Calculations on GaZnAl₂Ni₃ in No. 12 with BLYP (remark: doubtful: it includes the strain energy of another functional's geometry) yield an E_form of -0.38 eV/atom.

Calculations on a (100)-oriented surface of Al₂Hf₃ in No. 136 (film thickness 15.0 Å) with r²SCAN yield an average DOS within approximately ±0.2 eV of the Fermi level of 0.986 states/eV per atom.

With WC, we obtain for a (110)-oriented surface of PdRb₂Cl₃I in No. 38 (film thickness 10.3 Å) an EA of 3.92 eV.

With HSE12s, we obtain for RbBaBr3 in Pmmn (remark: doubtful) a hole effective mass (harmonic mean over directions) of 2.940 mₑ.